SevenNet-0 (machine-learned potential) run on NbSiC2 (#156) finished: bulk modulus B0 = 222 GPa
PET-MAD-S 1.6 (machine-learned potential) run on Pb4SnTe5 (I4/mmm) finished: bulk modulus B0 = 39 GPa
PET-OMAD-S (machine-learned potential) run on Sb (#229) finished: bulk modulus B0 = 68 GPa [measured: Sb (R-3m): bulk modulus = 38.3 GPa (measurement temperature between 1 and 300 K)]
PET-OMat-S+D3(BJ) (machine-learned potential) run on ordered Sb2S0.5Te2.5 (#6) finished: bulk modulus B0 = 35 GPa
PET-OMat-S+D3(BJ) (machine-learned potential) run on CdHgCu4Si2Se8 (#6) finished: bulk modulus B0 = 67 GPa
SevenNet-l3i5 (machine-learned potential) run on SrZrNi4Si4 (#99) finished: bulk modulus B0 = 103 GPa
PET-OMat-S (machine-learned potential) run on Ta4ZrN5 (#187) finished: bulk modulus B0 = 308 GPa
LDA run on beta-KBiS2 finished: bulk modulus B0 = 49 GPa